Q: What does rev-vdW-DF2//r²SCAN+rVV10 give for tris(dimethylamino)silane adsorbed on a full inhibitor layer of aniline (bound by aniline → C6H6N* + ½ H2; 2.7 per nm²) on clean W(110) surface (surface cell area 1.48 nm²) (remark: not checked against measurements)?
A: The molecular ΔE$_{ads}$ (negative for binding) is -0.73 eV.

Q: What does transition-state theory on r²SCAN+rVV10 give for the reaction O-H* + RuO4 → O-RuO3(OH)* at a full inhibitor layer of (dimethylamino)dimethyl(octyl)silane (bound by SiMe2(nOct)(NMe2) + H* → SiC10H23* + C2H7N; 2.8 per nm²) on amorphous SiO2 with 4.1 OH per nm² (1.45 nm² cell, gas at 10 Pa) (remark: not checked against measurements; an unconfirmed saddle; one patch of a glass that a learned potential made; the slab has a lower form; with estimated vibrations)?
A: The log10 A (s⁻¹), reaction from the adsorbed state, 250 °C is 11.2 and the log10(k/s⁻¹) from the adsorbed state at 250 °C is -4.5.

Task: estimate the optB88-vdW//r²SCAN+rVV10 result for tetrakis(dimethylamido)hafnium adsorbed on a full inhibitor layer of (dimethylamino)dimethyl(3,3,3-trifluoropropyl)silane (bound by SiMe2(C2H4CF3)(NMe2) + H* → SiC5H10F3* + C2H7N; 1.7 per nm²), less one molecule per cell, on amorphous HfO$_2$ with 6.7 OH/nm² (surface cell area 1.19 nm²) (remark: not checked against measurements; one patch of a glass that a learned potential made).
Answer: molecular ΔE$_{ads}$ (negative for binding) -1.57 eV

Task: estimate the r²SCAN+rVV10 result for (dimethylamino)dimethyl(octyl)silane adsorbed on clean (100)-oriented TiN surface (surface cell area 1.78 nm²) (remark: not checked against measurements; crowded by its periodic images).
Answer: molecular ΔE$_{ads}$ (negative for binding) -1.89 eV

Task: estimate the r²SCAN+rVV10 result for HfCl4 adsorbed on a full inhibitor layer of benzoic acid (bound by PhCOOH → C7H5O2* + ½ H2; 5.4 per nm²) on clean Cu(111) surface (surface cell area 1.48 nm²).
Answer: minimum Cl(molecule)–H(inhibitor) distance 2.89 Å, height of the precursor Hf atom above the topmost heavy atom of the undisturbed layer 3.4 Å and Q$_{Bader}$(adsorbate) 0.01 e

Q: What does transition-state theory on rev-vdW-DF2//r²SCAN+rVV10 give for the reaction HfCl4 → HfCl3* + Cl* at a full inhibitor layer of 1-hexene (bound by BuCHCH2 → C6H11* + ½ H2; 4.4 per nm²), less one molecule per cell, on bare Ru(0001) (1.57 nm² cell, gas at 10 Pa) (remark: not checked against measurements; from a constrained structure, not a true saddle; the inhibitors move aside, over an unknown barrier; the product can fall back, so it assumes a further step that takes 1 s; the top may be a constrained point on the way into the layer; with estimated vibrations)?
A: The log10 of the net rate per site in s⁻¹ at 150 °C, for this reaction in the absence of competing ones is -3.1, the log10 of the net rate per site in s⁻¹ at 250 °C, for this reaction in the absence of competing ones is -5.0 and the log10 of the net rate per site in s⁻¹ at 350 °C, for this reaction in the absence of competing ones is -6.3.